{"compound": "O_i in a-InGaZnO4 (quench rate 270 K/ps)", "system": "at a site where it rests at charge 0 as a peroxide ion, with O bonded to Zn at 2.02 Å, Ga at 2.06 Å, and O bonded to Ga at 1.98 Å, Zn at 2.03 Å", "method": "HSE06 (relaxed in HSE06)", "remark": "a learned potential made the glass; not checked against measurements, and a related check on crystals missed; one site in one model; includes a lasting rearrangement of the glass", "correlation energy U including structural relaxation [eV]": -0.28}